First-principles data

| Formula | Symmetry | Case | Theory | Remark | Result |
|---|---|---|---|---|---|
| ordered Sn0.5Si0.25Ge0.25O2 | No. 1 | - | mBJ | doubtful | harmonic average of the effective mass of holes over crystal directions 7.833 m_e |
| BaPbMoWO8 | No. 82 | - | PBEsol | - | harmonic average of the effective mass of holes over crystal directions 2.836 m_e; E_mix (ref. Pb2MoWO8 and Ba2MoWO8, both I-4) 6.530 meV per atom |
| ordered Mg0.4Zn0.4Cd0.2O | No. 8 | - | LDA | doubtful | harmonic average of the effective mass of holes over crystal directions 0.599 m_e |
| 2H-MoTe2 | - | - | PBEsol | doubtful | harmonic average of the effective mass of holes over crystal directions 1.514 m_e |
| ordered GeTe0.25Se0.75 | - | freestanding sheet | revPBE | - | harmonic average of the effective mass of holes over crystal directions 0.211 m_e |
| Mo2S3Te | Cm | sheet, 1 layer | GLLB-SC | doubtful | harmonic average of the effective mass of holes over crystal directions 3.316 m_e |
| ordered Ta0.75Nb0.25NO | No. 1 | - | LAK | doubtful | harmonic average of the effective mass of holes over crystal directions 1.278 m_e |
| ordered ZnS0.8Te0.2 | No. 119 | - | AM05 | doubtful: the pseudopotential, basis or grid may have caused an error | harmonic average of the effective mass of holes over crystal directions 0.427 m_e |
| ScNbO4 | Pc | - | PBEsol | - | harmonic average of the effective mass of holes over crystal directions 3.485 m_e |
| In4GaAlP6 | No. 6 | - | PBE | - | harmonic average of the effective mass of holes over crystal directions 0.162 m_e; E_mix (ref. Ga5AlP6 and In5AlP6, both Pm) 10.56 meV per atom |
| WSSe | No. 44 | - | r2SCAN+rVV10 | - | harmonic average of the effective mass of holes over crystal directions 0.702 m_e |
| ZrSnS4 | No. 10 | - | r2SCAN+D3(BJ) | doubtful: the gap is so narrow that the bands may be inverted | harmonic average of the effective mass of holes over crystal directions 0.642 m_e |
| InGaAl2O6 | R3 | - | PBE | doubtful | harmonic average of the effective mass of holes over crystal directions 2.048 m_e |
| Li3GaIn2O6 | C2/m | - | PBEsol | doubtful | harmonic average of the effective mass of holes over crystal directions 1.415 m_e |
| Sb4SeS3I4 | No. 6 | - | PBE+D3(BJ) | doubtful | harmonic average of the effective mass of holes over crystal directions 1.120 m_e |
| BiSbSeTe2 | C2/m | sheet, 2 layers | BLYP+D3(BJ) | - | harmonic average of the effective mass of holes over crystal directions 0.337 m_e |